DFT results

- HfZrO4 (Pc), Al on Hf's site next to a vacancy of O, polar orthorhombic phase, Hf and Zr in alternate (001) planes, charge +2, spin 1/2, on the O site with 2 Hf and 2 Zr at a mean 2.19 Å, about C1 symmetry, nucleus: Al with 6 O at 1.91 to 1.96 Å, part of the defect, 1.94 Å from the atom with the most spin: PBEsol on HSE06 geometries (remark: the isotropic part lacks core polarization) ²⁷Al isotropic hyperfine coupling constant -22.0 MHz, ²⁷Al anisotropic hyperfine constant b (A∥ = a + 2b) 0.74 MHz
- InGaZnO$_{4}$ with an amorphous structure, O atom (bonded to 2 In, 1 Ga and 1 Zn; 3.20 Å from the defect) at an O vacancy (charge 0; the missing O was bonded to 1 In, 1 Ga and 2 Zn; nearest metals Ga at 1.5 Å, Zn at 1.7 Å, In at 2.3 Å, Zn at 2.6 Å and Zn at 3.3 Å): LAK on r2SCAN geometries (remark: such values missed their lab check; a learned potential made the glass; the sign means little, as η is near 1) C_Q (e²qQ/h) of ¹⁷O -1.25 MHz
- HfO$_{2}$ in the polar orthorhombic Pca2_1 structure with Y replacing 6.25% and Ti replacing 3.12% of the cations, charge-balanced by vacancies on 1.56% of the O sites, unstressed, one Hf$_{29}$Y$_{2}$TiO$_{63}$ SQS, +P to −P along the lowest unconstrained path located, 32 f.u. switched: r2SCAN (remark: not checked against measurements) switching barrier E$_{b}$ 38.0 meV per formula unit
- isolated neutral Ni–Xe diatomic system, lowest electronic state found, interaction energy divided by the bare nuclear Coulomb repulsion: scalar-relativistic r2SCAN (remark: not checked against measurements) screening function at an interatomic distance of 2.2 Å 6.28e-05, screening function at an interatomic distance of 2.4 Å 1.7e-05, screening function at an interatomic distance of 2.6 Å 4.08e-07, screening function at an interatomic distance of 2.8 Å -4.88e-06
- 180° domain wall parallel to (10$\bar{1}$0) in InN (wurtzite, P6_3mc), IDB* zigzag inversion domain boundary, +2% biaxial strain perpendicular to the c axis: PBEsol (remark: not checked against measurements; one structure has almost no gap) wall energy 181.5 mJ/m², Peierls barrier of the domain wall per unit area 278.2 mJ/m²
- Ta(HN(CH3)2)(NH) adsorbed on N-terminated ε-TaN(10-11): RPBE//rev-vdW-DF2 (remark: the same calculation in rev-vdW-DF2 missed its lab check) E$_{f}$ (vs. Ta(s), CH$_{4}$(g), NH$_{3}$(g), H$_{2}$(g)) 1.20 eV
- zinc-blende GaAs (F-43m), Na on Ga's site, charge -2, no free-carrier scattering, 1e20 defects/cm³, 300 K, relaxation-time approximation: r2SCAN + T-matrix and Boltzmann transport (remark: this method missed its lab check on dopants that give free carriers; the defect's scattering is probably a little low) 50% accumulation frequency of the lattice thermal conductivity 2.1 THz, mean free path below which phonons carry 50% of the heat 84 nm
- electron-impact fragmentation of SeHI gas into the cation SeH⁺ and the atomic anion I⁻: r2SCAN-D4//ωB97X-D3(BJ) (remark: not checked against measurements) thermochemical threshold at 0 K 8.56 eV
- second transition state in the aqueous cleavage of the Si-H bond of Si(SiH3)3-H (a cluster model of silicon) by F⁻ with NH4⁺, 3 further explicit waters, etchant at 1 mol/L, its parts already together, associative path; at this point: Si-H breaks and H transfer: B3LYP-D4/C-PCM length of the Si–H bond to the leaving group 1.971 Å, imaginary frequency magnitude 355 cm^-1
- Mg$_{2}$Ru$_{5}$B$_{4}$ (Pbam, #55), r²SCAN geometry, c < a < b setting: PBEsol + Boltzmann transport with a constant mean free path (remark: the same calculation in r2SCAN missed its lab check; so anisotropic that a polycrystal's value can lie far from the mean) apparent carrier concentration from the magnitude of the mean Hall coefficient at 295 K 3.33 ×10²² cm⁻³, μ$_{H}$(295 K) per nm of mean free path 1.08 cm² V⁻¹ s⁻¹
- (Al, Sb) co-doped anatase TiO$_{2}$ (1 Al_Ti + 1 Sb_Ti in 16 f.u.), most stable arrangement identified, unstressed, Pmm2 (No. 25), ideal anatase frame with a ≤ b: PBEsol on r2SCAN+rVV10 geometries (remark: not checked against measurements) mean Born effective charge Z*$_{aa}$ of Sb 4.43 e, mean Born charge of antimony in the b direction 5.74 e, average dynamical effective charge of antimony in the c direction 5.49 e, mean Born effective charge Z*$_{aa}$ of O -3.05 e, mean Born charge of oxygen in the b direction -3.05 e, average dynamical effective charge of oxygen in the c direction -2.68 e
- gas-phase dissociative electron attachment e⁻ + APTES → CH3CH2OSi(O)(OCH2CH3)CH2CH2CH2NH2⁻ + C2H5, parent molecule: (3-aminopropyl)triethoxysilane: B2GP-PLYP-D3(BJ)//ωB97X-D3(BJ) (remark: not checked against measurements) thermochemical threshold at 0 K 0.39 eV
- Ti on Mo's site beside O on S's site in free-standing monolayer 2H-MoS2: HSE06 (remark: such values missed their lab check) (+/0) level relative to the valence band maximum -0.04 eV, (+/0) level's depth below the conduction band minimum 2.26 eV, position of the +1/0 defect transition level relative to E$_{vac}$ -6.41 eV, (0/-) level relative to the valence band maximum 0.93 eV, (0/-) level's depth below the conduction band minimum 1.29 eV, position of the 0/-1 defect transition level relative to E$_{vac}$ -5.44 eV
- copper dialuminide (CuAl$_{2}$) (I4/mcm, #140), argon displaced off-center from the copper lattice site: PBEsol (remark: not checked against measurements; a host atom left its site as it relaxed) ΔE$_{f}$ relative to the most stable Ar site (Cu-rich limit set by E$_{f}$ = 0 for a native defect) 2.53 eV, ΔE$_{f}$ relative to the most stable Ar site (Al-rich limit set by E$_{f}$ = 0 for a native defect) 1.20 eV, formation energy above that of the most favorable Ar site, for chemical potentials at the middle of their allowed range 1.86 eV
- β-Si$_{3}$N$_{4}$(0001) terminated with 6.0 NH$_{2}$ and 6.0 NH groups per nm², reaction N-Hf(NH2)2(NEtMe)* + NH3 → N-Hf(NH2)3* + HNEtMe (co-reactant's ligand exchange; following N-H* + Hf(NEtMe)4 → N-Hf(NEtMe)3* + HNEtMe and then N-Hf(NEtMe)3* + NH3 → N-Hf(NH2)(NEtMe)2* + HNEtMe and then N-Hf(NH2)(NEtMe)2* + NH3 → N-Hf(NH2)2(NEtMe)* + HNEtMe; the grafted Hf is bonded to one NH and one NH2 of the surface), periodic surface cell, 1.50 nm²: HSE06-D3(BJ)//r2SCAN+rVV10 (remark: r2SCAN+rVV10 missed its lab check on barriers) activation barrier from the adsorbed state 0.84 eV, apparent activation energy (TS relative to the separated reactants) 0.24 eV, energy barrier of the reverse surface reaction, from adsorbed products 0.39 eV, energetic span δE, max(E$_{j}$ − E$_{i}$) with state j after state i, desorption included 0.84 eV
- Lu$_{3}$Cu$_{4}$Ge$_{4}$ (Immm, #71), r2SCAN-relaxed structure, a < b < c: r2SCAN a-axis ρ₀λ figure of merit in the constant-mean-free-path approximation 21.6 ×10⁻¹⁶ Ω m², ρ₀λ product along b (constant mean free path approximation) 31.1 ×10⁻¹⁶ Ω m², ρ₀λ product along c (constant mean free path approximation) 44.9 ×10⁻¹⁶ Ω m², ratio λ/⟨σ⟩ of mean free path to direction-averaged conductivity (constant λ) 29.8 ×10⁻¹⁶ Ω m²
- 2×1-reconstructed Si(001), otherwise H-terminated, reaction C2H4(g) → C2H4* (addition to dangling bonds; one C atom bonds to each site) at the two atoms of one dimer (bare Si and bare Si), periodic surface cell, 2.36 nm²: HSE06-D3(BJ)//r2SCAN+rVV10 with a CCSD(T) cluster correction (remark: r2SCAN+rVV10 missed its lab check on barriers) activation barrier from the adsorbed state 0.16 eV, apparent activation energy (TS relative to the separated reactants) -0.34 eV, backward reaction barrier 1.94 eV
- full-Heusler Ni2HfSn (Fm-3m): PBEsol lattice constant a 6.200 Å; vs experimental value: a = 6.237 Å (AlCu2Mn type, powder)
- (2×1)-reconstructed Si$_{0.5}$Ge$_{0.5}$(100) with each dimer atom capped by one H, reaction GeH4 → GeH3* + H* (opening one of the surface's Si-Ge bonds), 1.22 nm² periodic slab, gas held at 10 Pa: transition-state theory on rev-vdW-DF2//r2SCAN+rVV10 (remark: this method missed its lab check on sticking probabilities; one random arrangement of the alloy; with estimated vibrations) log10[k(250 °C)/s⁻¹] for the adsorbed precursor state reacting -5.6
- the gas-phase dissociative ionization e⁻ + MoCp2Me → MoCpMe + Cp⁺ + 2 e⁻: r2SCAN-D4//ωB97X-D3(BJ) (remark: not checked against measurements) thermochemical threshold at 0 K 12.18 eV
- polar orthorhombic (Pca21) ZrO2 with Ge on 6.25% of the cation sites, clamped to the polar phase's (001) plane at -2% biaxial strain, in its own lowest orientation, one quasi-random Zr30Ge2O64 cell: r2SCAN (remark: not checked against measurements) theoretical band gap (counting any defect levels) 4.26 eV
- isolated neutral O–Ne diatomic system, b = 0 trajectory on the lowest electronic state found, as a function of relative translational energy: scalar-relativistic LDA (remark: not checked against measurements) r$_{min}$(E = 1000 eV) 0.2795 Å, r$_{min}$(E = 3000 eV) 0.1552 Å
- O-vacancy defect near the interface between Al$_{2}$O$_{3}$ and Al$_{0.25}$Ga$_{0.75}$N(0001), Al$_{2}$O$_{3}$/Al$_{0.25}$Ga$_{0.75}$N interface #2 (N-polar, (000$\bar{1}$)), 2.9 Å on the amorphous Al$_{2}$O$_{3}$ side, bonded to 3 Al: TASK (remark: one site in one model; a metastable level in HSE06; the same calculation in HSE06 missed its lab check) ε(+1/0) − E$_{VBM}$, Al$_{0.25}$Ga$_{0.75}$N 1.32 eV
- gaseous Sb(SH)2, name: bis(sulfanyl)antimony: binary-encounter-Bethe (BEB) theory on Hartree-Fock orbitals with an ωB97M-V threshold (remark: not checked against measurements) total ionization cross section at an incident electron energy of 50 eV 12.8 Å², total ionization cross section at an incident electron energy of 70 eV 12.7 Å², total ionization cross section at an incident electron energy of 100 eV 11.6 Å², total ionization cross section at an incident electron energy of 200 eV 8.48 Å², total ionization cross section at an incident electron energy of 500 eV 4.66 Å², total ionization cross section at an incident electron energy of 1000 eV 2.75 Å²
- 2H-MoSe$_{2}$ (space group P63/mmc) with P replacing 1.56% of the Se atoms (5.0×10²⁰ cm⁻³), neutral dopants periodically arranged in the layered bulk, cell fixed to the undoped r2SCAN+rVV10 one, spin-orbit interaction omitted: r2SCAN on r2SCAN+rVV10 geometries (remark: not checked against measurements) energy of the conduction valley at 0.25 of the way from K to H relative to the band edge (undoped host) 0.179 eV, change on doping in the energy of the conduction valley at 0.25 of the way from K to H relative to the band edge -0.017 eV, depth of the valence valley at K below the valence band edge (undoped host) 0.323 eV, change on doping in the depth of the valence valley at K below the valence band edge 0.029 eV
- nickel monosilicide (NiSi) (Pnma, #62), substitutional Cu on the Si site: r2SCAN QTAIM atomic charge q(Cu) 0.05 e, magnetic moment on the Cu atom 0.0 μB, Ω$_{rel}$ -0.6 Å³, minimum Cu-Ni distance 2.40 Å, minimum Cu-Si distance 2.52 Å
- wurtzite zinc oxide, substitutional C on the O site, charge 0, spin 1, about C1 symmetry, nucleus: Zn with 3 O at 1.96 to 2.00 Å and 1 C at 2.01 Å, 2.01 Å from the atom with the most spin: HSE06 (remark: the isotropic part lacks core polarization) ⁶⁷Zn isotropic hyperfine interaction A$_{iso}$ 19.1 MHz, axial hyperfine parameter b(⁶⁷Zn) (where A∥ = a + 2b) 4.74 MHz
- chlorine diffusion along the coincidence-site-lattice interface between copper (111) and nitrogen-terminated TiN(111), 4:3 heterointerface supercell, azimuthal angle 30°, misfit strain of -2.4% and -2.4% accommodated in TiN: PBEsol (remark: the same calculation in r2SCAN missed its lab check; an idealized interface) E$_{segr}$ vs the solute in its ground-state site in bulk Cu (<0 = bound) -0.31 eV
- gaseous GeCl(NMe2), name: chloro(dimethylamido)germanium: ωB97M-V//ωB97X-D3(BJ) Ge 4p contribution to the orbital occupied by the extra electron at the optimized anion geometry 91 %, Cl 3p contribution to the orbital occupied by the extra electron at the optimized anion geometry 6 %, root-mean-square radius of the excess electron's orbital at the optimized anion geometry 2.0 Å
- wurtzite AlN(0001) film sandwiched between Al-terminated CoAl(001) electrodes under short-circuit conditions, 8-cation-plane slab, CoAl in the CsCl structure epitaxially strained to the slab, atomically abrupt contacts, no domain walls: r2SCAN+rVV10 (remark: not checked against measurements) out-of-plane E-field in the film (negative if depolarizing) 6.7 MV/cm
- tetraberyllium boride (Be$_{4}$B) (P4/nmm, #129), structure optimized with r2SCAN: LAK + Boltzmann transport with a constant mean free path (remark: the same calculation in r2SCAN missed its lab check; so anisotropic that a polycrystal's value can lie far from the mean) apparent carrier concentration from the magnitude of the mean Hall coefficient at 295 K 8.69 ×10²² cm⁻³, μ$_{H}$(295 K) per nm of mean free path 0.508 cm² V⁻¹ s⁻¹
- uncovered (110) face of molybdenum, Cl atom (in Cl2Ti; bonded to Ti, and to Mo of the surface; one of 2 alike) of reacted TiCl4 (split into Cl2Ti (on Mo) and 2 × Cl (on Mo)), areal coverage of 0.89 per square nanometer: PBEsol ΔSCF on r2SCAN+rVV10 geometries (remark: its lab check passed, but had no case like this; other products may be lower) Cl 2p3/2 binding energy (referenced to the Fermi level, calibrated to one measured line) 199.00 eV